We ran GLLB-SC on a free-standing 2D crystal of WMoS₃Se (uniaxial ΔL/L0 = -1.6% along the in-plane direction orthogonal to a shortest lattice vector) and found that its hole mass (harmonic mean over directions) is 0.494 m_e.